DFT results

Formula & System & Functional & Remark & Result \\
\hline
clean Mo(110) surface & C atom (in C2H5; bonded to 2 H and C, and to 3 Mo of the surface) of reacted GaEt3 (split into C4H10Ga (on Mo) and C2H5 (on Mo)), coverage 0.89 per nm² & r²SCAN ΔSCF on r²SCAN+rVV10 geometries & its lab check passed, but had no case like this; other products may be lower & binding energy of the C 1s photoemission line (zero at the Fermi level, calibrated using one measured line) 284.60 eV \\
hydroxylated alpha-phase Al2O3 (0001) with 15.3 × 10¹⁴ bridging OH groups per cm² & C atom (in C9H24HfN3; bonded to 2 H, N and C; one of 3 alike) of the adsorbed product of the step O-H* + Hf(NEtMe)4 → O-Hf(NEtMe)3* + HNEtMe, coverage 0.73 per nm² & PBEsol ΔSCF on r²SCAN+rVV10 geometries & its lab check passed, but had no case like this; the product may have lower forms & E_B(C 1s) (adsorbate-free surface E_vac = 0, calibrated to one experimental line) 289.30 eV \\